PET-OMat-S (machine-learned potential) run on Au4AgIn2Sn (Pmm2) finished: lowest optical phonon at the zone centre (negative if imaginary) = 10.04 cm⁻¹
DFT (PBE) run on rock salt LaP, +3% biaxial strain in the (001) plane (remark: doubtful) finished: density of states within about 0.2 eV of the Fermi level = 0.070 states/eV per atom
BLYP run on Rb2TaNbO6 (Pm, no. 6), on the lattice of K2TaNbO6 finished: calculated band gap = 1.8 eV
DFT (PBEsol) run on Ga2TeS (P4/mmm, no. 123) finished: volume = 21 Å³ per atom